Computed values

crystal; symmetry; method; average distance from the Au site to its 8 nearest neighbors [angstrom]
AuAg3Sn4; P2/m, #10; DFT (PBEsol); 2.822